DFT results

trigonal Zr$_2$CN$_4$ (space group P$\bar{3}$m1) was studied in RPA@r2SCAN, where its E$_{form}$ equals -1.10 eV/atom. Within hybrid DFT (HSE06), hexagonal AgTi$_4$C$_2$Sb (space group P$\bar{6}$m2) (remark: doubtful: it includes the strain energy of another functional's geometry) is found to have an E$_{form}$ of -0.66 eV/atom. Within DFT (r2SCAN), trigonal V$_2$TiMo$_3$C$_6$ (space group P3m1) is found to have an E$_{form}$ of -0.33 eV/atom. orthorhombic Sn$_2$CaSrO$_6$ (space group Amm2) was studied in hybrid DFT (HSE06), where its E$_{form}$ equals -2.23 eV/atom. rhombohedral TiSTe (space group R$\bar{3}$m) was studied in HSE06+D3(BJ), where its E$_{form}$ equals -1.21 eV/atom. Within DFT (LDA), ZnPbP2 (space group I-42d) (remark: doubtful: it includes the strain energy of another functional's geometry) is found to have an E$_{form}$ of 0.01 eV/atom. Within DFT (r2SCAN), Pb4ZnS4Se (space group R3m) is found to have an E$_{form}$ of -0.64 eV/atom. orthorhombic Nb$_2$ZrC$_2$ (space group Immm) was studied in r2SCAN+SOC, where its E$_{form}$ equals -0.79 eV/atom.